Calculated properties

| formula | symmetry | functional | remark | K/μ | P-wave velocity VP [km s⁻¹] | transverse wave speed cT [km s⁻¹] | average sound velocity [km s⁻¹] | Debye characteristic temperature [K] | κph,min [W m-1 K-1] |
|---|---|---|---|---|---|---|---|---|---|
| MnCrTeO6 | C2/c | r²SCAN+U | - | 2.14 | 6.52 | 3.50 | 3.91 | 528 | 1.5 |
| CsEuBr3 | Pnma | r²SCAN+rVV10 | - | 2.58 | 2.60 | 1.31 | 1.47 | 129 | 0.25 |
| AgGaTeS | Cc | r²SCAN+rVV10 | - | 3.22 | 3.86 | 1.81 | 2.04 | 206 | 0.48 |
| HfIn2Ga | I4/mmm | r2SCAN meta-GGA | metallic, and in good metals electrons carry most of the heat | 1.59 | 4.26 | 2.49 | 2.76 | 302 | 0.69 |
| Ga3AlO6 | P-1 | r2SCAN meta-GGA | - | 2.15 | 7.50 | 4.02 | 4.49 | 617 | 1.8 |
| MgSnAsP | Cc | r²SCAN+rVV10 | - | 2.23 | 4.89 | 2.59 | 2.90 | 291 | 0.64 |
| Gd9Bi5O5 | P4/n | r2SCAN meta-GGA | metallic, and in good metals electrons carry most of the heat | 1.98 | 3.70 | 2.03 | 2.26 | 233 | 0.52 |
| Sc3NS2 | P-3m1 | r2SCAN meta-GGA | metallic, and in good metals electrons carry most of the heat | 1.49 | 8.00 | 4.76 | 5.27 | 631 | 1.6 |